Computed values

formula; system; method; remark; Eth (thermochemical, 0 K) [eV]
gas-phase dissociative electron attachment e⁻ + TiF4(NCMe) → TiF4⁻ + MeCN; NCMe: acetonitrile; PBE0-D3(BJ)//ωB97X-D3(BJ); not checked against measurements; -1.07
gas-phase dissociative electron attachment e⁻ + NbMe4 → NbMe3⁻ + CH3; -; r²SCAN-D4//ωB97X-D3(BJ); not checked against measurements; 1.98
gas-phase dissociative electron attachment e⁻ + GeCl(NMe2) → GeCl + NMe2⁻; -; ωB97M-V//ωB97X-D3(BJ); not checked against measurements; 2.81
electron-impact dissociative attachment of AlFI gas forming AlF and I⁻; -; PBE0-D3(BJ)//ωB97X-D3(BJ); not checked against measurements; -1.33
the gas-phase dissociative ionization e⁻ + Ru(allyl)I → Ru(allyl) + I⁺ + 2 e⁻; -; r²SCAN-D4//ωB97X-D3(BJ); "not checked against measurements; includes a large, rough spin-orbit shift"; 13.59
electron-induced dipolar dissociation of gaseous SiFI2 into F⁻ and SiI2⁺; -; PBE0-D3(BJ)//ωB97X-D3(BJ); not checked against measurements; 10.03
electron-induced dipolar dissociation of gaseous SiH2FBr into Br⁻ and SiH2F⁺; -; ωB97M-V//ωB97X-D3(BJ); not checked against measurements; 8.84
the gas-phase dissociative ionization e⁻ + SiF2(OtBu) → SiF(OtBu)⁺ + F + 2 e⁻; -; r²SCAN-D4//ωB97X-D3(BJ); not checked against measurements; 13.53
reaction WSF3(g) + e⁻ → WF3⁺(g) + S(g) + 2e⁻; -; ωB97M-V//ωB97X-D3(BJ); "not checked against measurements; a ground state's spin is unsure; spin-contaminated"; 13.20
electron-impact dissociative attachment of TaOCl gas forming TaO and Cl⁻; -; ωB97M-V//ωB97X-D3(BJ); "not checked against measurements; a ground state's spin is unsure; spin-contaminated; lacks the spin-orbit correction"; 0.87
gas-phase dissociative ionization e⁻ + SiH2(NCMe) → SiH2 + MeCN⁺ + 2 e⁻; NCMe: acetonitrile; B2GP-PLYP-D3(BJ)//ωB97X-D3(BJ); not checked against measurements; 12.97
the gas-phase dissociative electron attachment e⁻ + PHBr2 → PHBr⁻ + Br; -; B2GP-PLYP-D3(BJ)//ωB97X-D3(BJ); not checked against measurements; 1.13
gas-phase dissociative ionization e⁻ + MeCpH → MeCp + H⁺ + 2 e⁻; parent molecule: 1-methylcyclopentadiene; CCSD(T)//ωB97X-D3(BJ); -; 17.05
gas-phase dissociative ionization e⁻ + P(NMe2)2 → P(NMe2)⁺ + NMe2 + 2 e⁻; -; PBE0-D3(BJ)//ωB97X-D3(BJ); not checked against measurements; 9.61
dissociative (e,2e) reaction of gas-phase ZrH3 leading to neutral ZrH2 and the H⁺ ion; -; B2GP-PLYP-D3(BJ)//ωB97X-D3(BJ); not checked against measurements; 16.62
gas-phase ion-pair formation e⁻ + RhCp → Rh⁺ + Cp⁻ + e⁻; -; CCSD(T)//ωB97X-D3(BJ); "not checked against measurements; an atom's spin-orbit lowering may be too small"; 8.93
the gas-phase dissociative ionization e⁻ + ZnCpCl → ZnCl⁺ + Cp + 2 e⁻; -; B2GP-PLYP-D3(BJ)//ωB97X-D3(BJ); not checked against measurements; 11.84
reaction TaF3Cl(g) + e⁻ → TaF3⁺(g) + Cl(g) + 2e⁻; -; PBE0-D3(BJ)//ωB97X-D3(BJ); not checked against measurements; 12.34
the gas-phase dissociative electron attachment e⁻ + IF3 → IF2 + F⁻; -; ωB97M-V//ωB97X-D3(BJ); not checked against measurements; -0.37
the gas-phase dissociative ionization e⁻ + Mo(CO)(NO) → Mo(CO) + NO⁺ + 2 e⁻; -; ωB97M-V//ωB97X-D3(BJ); "not checked against measurements; unsure, as CCSD(T) disagrees; a ground state's spin is unsure"; 11.91
gas-phase electron-impact dissociative ionization FeI2(CO)2 + e⁻ → FeI2(CO)⁺ (rearranged) + CO + 2e⁻; -; PBE0-D3(BJ)//ωB97X-D3(BJ); "not checked against measurements; a ground state's spin is unsure"; 9.52
electron-impact dissociative attachment of WF4Cl2 gas forming WF4Cl and Cl⁻; -; r²SCAN-D4//ωB97X-D3(BJ); not checked against measurements; -0.24
loss of a neutral Ti atom on electron ionization of gaseous Ti(SH) to leave SH⁺ and 2 free electrons; -; B2GP-PLYP-D3(BJ)//ωB97X-D3(BJ); "not checked against measurements; a ground state's spin is unsure"; 13.33
gas-phase ion-pair formation e⁻ + MgCl(OiPr) → MgCl⁻ + OiPr⁺ (rearranged) + e⁻; -; B2GP-PLYP-D3(BJ)//ωB97X-D3(BJ); not checked against measurements; 8.23